With DFT (r2SCAN), we obtain for Fe3MoV4 [Pmmm] a bulk modulus of 135 GPa. With DFT (r2SCAN), we obtain for Cr2CoGe [F-43m] a bulk modulus of 131 GPa. With DFT (r2SCAN), we obtain for GaZrPd2 [P6_3/mmc] a bulk modulus of 160 GPa. Calculations on AlZnCa [Imm2] with DFT (r2SCAN) yield a bulk modulus of 53 GPa. With DFT (r2SCAN), we obtain for MnCr5Ta6 [Immm] a bulk modulus of 212 GPa. Calculations on BeHgTe2 [I-42d] with r²SCAN+rVV10 yield a bulk modulus of 52 GPa. In experiments on NpO2 (Fm-3m), the bulk modulus is 200 GPa. Calculations on fluorite NpO2 with DFT (r2SCAN) yield a bulk modulus of 212 GPa. With r²SCAN+rVV10, we obtain for PdTeI2 [P-1] a bulk modulus of 21 GPa.